DFT results

C₁₈H₁₀FeN₆Pd (Pnnm) was studied in r2SCAN+rVV10, where its ∂E_g/∂p equals 38.4 meV/GPa, its computed band-gap deformation potential dE_g/d ln V equals -0.96 eV, its computed a_V (lowest direct gap) equals -0.95 eV and its hydrostatic bulk modulus equals 24.9 GPa.
Within r²SCAN, RhSi2O(PO4)3 (P321) is found to have a ∂E_g/∂p of 24.0 meV/GPa, a computed band-gap deformation potential dE_g/d ln V of -1.11 eV, a computed a_V (lowest direct gap) of -1.14 eV and a hydrostatic bulk modulus of 46.4 GPa.
BaFe₃(PO₄)₃ (Imma) was studied in r2SCAN+U, where its ∂E_g/∂p equals -0.9 meV/GPa, its computed band-gap deformation potential dE_g/d ln V equals 0.11 eV, its computed a_V (lowest direct gap) equals 0.23 eV, its volume dependence of the magnetic moment, ∂ln m/∂ln V equals 0.05 and its hydrostatic bulk modulus equals 114 GPa.
Within r2SCAN+rVV10, MgHg2S3 (Imm2) is found to have a ∂E_g/∂p of 35.6 meV/GPa, a computed band-gap deformation potential dE_g/d ln V of -2.18 eV, a computed a_V (lowest direct gap) of -2.18 eV and a hydrostatic bulk modulus of 61.3 GPa.
Mg₃Ga₂Se₆ (R3) was studied in r2SCAN+rVV10, where its ∂E_g/∂p equals 50.0 meV/GPa, its computed band-gap deformation potential dE_g/d ln V equals -1.85 eV, its computed a_V (lowest direct gap) equals -1.85 eV and its hydrostatic bulk modulus equals 37.0 GPa.
Within r2SCAN+U, ScMoO2 (C2/c) is found to have a ∂E_g/∂p of -10.4 meV/GPa, a computed band-gap deformation potential dE_g/d ln V of 1.42 eV, a computed a_V (lowest direct gap) of 2.22 eV, a volume dependence of the magnetic moment, ∂ln m/∂ln V of 0.56 and a hydrostatic bulk modulus of 137 GPa.
Within r²SCAN, CuIn₃P₂S₂ (P4̄m2) is found to have a ∂E_g/∂p of 55.9 meV/GPa, a computed band-gap deformation potential dE_g/d ln V of -3.92 eV, a computed a_V (lowest direct gap) of -3.92 eV and a hydrostatic bulk modulus of 70.1 GPa.
Within r2SCAN+U, W₄O₄(PO₄)₅ (Cc) is found to have a ∂E_g/∂p of -10.7 meV/GPa, a computed band-gap deformation potential dE_g/d ln V of 0.56 eV, a computed a_V (lowest direct gap) of 0.56 eV and a hydrostatic bulk modulus of 52.5 GPa.
Within r²SCAN, MgAl₂SiN₄ (I4̄2m) is found to have a ∂E_g/∂p of 3.4 meV/GPa, a computed band-gap deformation potential dE_g/d ln V of -0.69 eV, a computed a_V (lowest direct gap) of -0.31 eV and a hydrostatic bulk modulus of 202 GPa.
YMnW₂O₈ (P1̄) was studied in r2SCAN+U, where its ∂E_g/∂p equals -17.8 meV/GPa, its computed band-gap deformation potential dE_g/d ln V equals 2.37 eV, its computed a_V (lowest direct gap) equals 2.40 eV, its volume dependence of the magnetic moment, ∂ln m/∂ln V equals 0.10 and its hydrostatic bulk modulus equals 134 GPa.
C₁₆H₁₈CuO₁₀ (P1̄) was studied in r2SCAN+rVV10, where its ∂E_g/∂p equals -11.7 meV/GPa, its computed band-gap deformation potential dE_g/d ln V equals 0.17 eV, its computed a_V (lowest direct gap) equals 0.08 eV and its hydrostatic bulk modulus equals 14.4 GPa.
Within r2SCAN+rVV10, Sr₄GeSe₅ (I4) is found to have a ∂E_g/∂p of -62.9 meV/GPa, a computed band-gap deformation potential dE_g/d ln V of 2.81 eV, a computed a_V (lowest direct gap) of 2.30 eV and a hydrostatic bulk modulus of 44.7 GPa.